Simulation summary

AgCu3F6 in C2/m by DFT-r2SCAN → d ln μ/d ln V of the magnetic moment μ 0.11, bulk modulus B 49.2 GPa
MoCr₃B₄ in Imm2 by DFT-r2SCAN → d ln μ/d ln V of the magnetic moment μ 5.76, bulk modulus B 268 GPa
La₂AlTe in Cmcm by r2SCAN+rVV10 → d ln μ/d ln V of the magnetic moment μ -1.75, bulk modulus B 54.7 GPa
Eu₄Ir in I4₁/amd by DFT-r2SCAN → d ln μ/d ln V of the magnetic moment μ -0.04, bulk modulus B 25.6 GPa
MgV8O20 in Pm by r2SCAN+U+rVV10 → d ln μ/d ln V of the magnetic moment μ 0.26, bulk modulus B 47.9 GPa
MnPd₉Bi₂ in P4/mmm by DFT-r2SCAN → d ln μ/d ln V of the magnetic moment μ 0.12, bulk modulus B 148 GPa
HfNbMnFe in P4mm by DFT-r2SCAN → d ln μ/d ln V of the magnetic moment μ 3.49, bulk modulus B 185 GPa
Ti₅Zn₂In in I4/mmm by DFT-r2SCAN → d ln μ/d ln V of the magnetic moment μ 1.90, bulk modulus B 110 GPa
Nb5S8 in C2/m by r2SCAN+rVV10 → d ln μ/d ln V of the magnetic moment μ 2.65, bulk modulus B 63.9 GPa
Sc₂CoIn in P4/mmm by DFT-r2SCAN → d ln μ/d ln V of the magnetic moment μ 0.92, bulk modulus B 84.7 GPa
Mg₆AlO₈ in Fm-3m by DFT-r2SCAN → d ln μ/d ln V of the magnetic moment μ 0.45, bulk modulus B 150 GPa
La₅CuBi₃ in P6₃/mcm by r2SCAN+rVV10 → d ln μ/d ln V of the magnetic moment μ 2.76, bulk modulus B 54.0 GPa
ZrMn2C2 in P-3m1 by DFT-r2SCAN → d ln μ/d ln V of the magnetic moment μ 1.60, bulk modulus B 228 GPa
Zr3Co2Pd in P4/mmm by DFT-r2SCAN → d ln μ/d ln V of the magnetic moment μ 1.48, bulk modulus B 135 GPa
Sc4MgRu5 in P4/mmm by DFT-r2SCAN → d ln μ/d ln V of the magnetic moment μ 5.85, bulk modulus B 145 GPa
YCu₃V₄O₁₂ in C2/m by r2SCAN+U → d ln μ/d ln V of the magnetic moment μ 0.82, bulk modulus B 232 GPa
LaZrGe in P4/nmm by DFT-r2SCAN → d ln μ/d ln V of the magnetic moment μ 1.43, bulk modulus B 64.7 GPa
Ni₈As in I4/mmm by DFT-r2SCAN → d ln μ/d ln V of the magnetic moment μ 1.47, bulk modulus B 207 GPa
VRuB₂ in Pmc2₁ by DFT-r2SCAN → d ln μ/d ln V of the magnetic moment μ 18.8, bulk modulus B 276 GPa
Ba₂MnO₃F in P4/nmm by r2SCAN+U → d ln μ/d ln V of the magnetic moment μ 0.24, bulk modulus B 93.6 GPa
Sr3RuO6 in P1 by DFT-r2SCAN → d ln μ/d ln V of the magnetic moment μ 0.19, bulk modulus B 102 GPa
YFe₆Sn₆ in Immm by DFT-r2SCAN → d ln μ/d ln V of the magnetic moment μ 0.72, bulk modulus B 104 GPa
FeTi₃S₆ in P-31c by DFT-r2SCAN → d ln μ/d ln V of the magnetic moment μ 0.25, bulk modulus B 71.2 GPa
GdTe₂ in P4/nmm by r2SCAN+rVV10 → d ln μ/d ln V of the magnetic moment μ 0.02, bulk modulus B 63.5 GPa